Compound  Method  Remark  Result
P42/mnm MgF2(110) on F-43m AlSb(110)  r2SCAN+rVV10 with HSE06 band edges  -  valence band step from AlSb to MgF2 -6.72 eV; conduction band step from AlSb to MgF2 1.36 eV
R-3m RbDyS2 (11-20)/Fd-3m Si (100), fit 3  r2SCAN+rVV10 with HSE06 band edges  4f levels left out  valence band step from Si to RbDyS2 -2.32 eV; conduction band step from Si to RbDyS2 -0.296 eV
Fm-3m Li2O (111)/R-3c Al2O3 (0001)  r2SCAN+rVV10 with HSE06 band edges  -  valence band step from Al2O3 to Li2O 1.24 eV; conduction band step from Al2O3 to Li2O -0.292 eV
R-3c Ga2O3(0001) on P-3m1 MgO2H2(0001)  r2SCAN+rVV10 with HSE06 band edges  -  valence band step from MgO2H2 to Ga2O3 1.29 eV; conduction band step from MgO2H2 to Ga2O3 -0.617 eV
P63mc InN(11-20) on Cmc21 Sr2Nb2O7(010)  r2SCAN+rVV10 with HSE06 band edges  -  valence band step from Sr2Nb2O7 to InN 2.27 eV; conduction band step from Sr2Nb2O7 to InN -1.10 eV
Fm-3m SnTe(110) on R-3 CaSnO3(10-14)  r2SCAN+rVV10 with HSE06 band edges  -  valence band step from CaSnO3 to SnTe 3.51 eV; conduction band step from CaSnO3 to SnTe -1.04 eV
Fm-3m MgS (100)/F-43m GaAs (100)  r2SCAN+rVV10 with HSE06 band edges  -  valence band step from GaAs to MgS -2.19 eV; conduction band step from GaAs to MgS 0.343 eV
I4/mmm Ba2ZrS4 (110)/P63/mmc MoSe2 (0001)  r2SCAN+rVV10 with HSE06 band edges  -  valence band step from MoSe2 to Ba2ZrS4 -0.762 eV; conduction band step from MoSe2 to Ba2ZrS4 -0.802 eV
F-43m InP(110) on P4/nmm LaSF(001)  r2SCAN+rVV10 with HSE06 band edges  -  valence band step from LaSF to InP 1.69 eV; conduction band step from LaSF to InP 0.720 eV
Cmcm BaZnOS(010) on R-3m AgInO2(11-20)  r2SCAN+rVV10 with HSE06 band edges  -  valence band step from AgInO2 to BaZnOS 0.221 eV; conduction band step from AgInO2 to BaZnOS 1.98 eV
Pnma Sb2Se3(100) on P4mm BaTiO3(100)  r2SCAN+rVV10 with HSE06 band edges  -  valence band step from BaTiO3 to Sb2Se3 1.50 eV; conduction band step from BaTiO3 to Sb2Se3 -0.448 eV
P-3m1 La2O3 (0001)/P21/c La2Si2O7 (001)  r2SCAN+rVV10 with HSE06 band edges  -  valence band step from La2Si2O7 to La2O3 0.829 eV; conduction band step from La2Si2O7 to La2O3 -0.845 eV